Q: What does r2SCAN+rVV10 give for EuOBr [No. 129]?
A: The E_f is -2.75 eV per atom.

Task: estimate the DFT-r2SCAN result for Mn5Co3 [Im-3m].
Answer: E_f -0.15 eV per atom

Q: What does DFT-r2SCAN give for Ta₂₄VW₇ [No. 69]?
A: The E_f is -0.05 eV per atom.

Q: What does DFT-r2SCAN give for Ni5Ge3 [P-62m]?
A: The E_f is -0.23 eV per atom.

Q: What does DFT-r2SCAN give for La2Bi4O9 [C2]?
A: The E_f is -2.09 eV per atom.

Q: What does r2SCAN+rVV10 give for Na₂Cd(SO₄)₂ [No. 15]?
A: The E_f is -1.82 eV per atom.

Q: What does r2SCAN+rVV10 give for BiMgO3 [R3]?
A: The E_f is -1.84 eV per atom.

Q: What does DFT-PBEsol give for NiPdSi₂ [No. 11]?
A: The E_f is -0.59 eV per atom.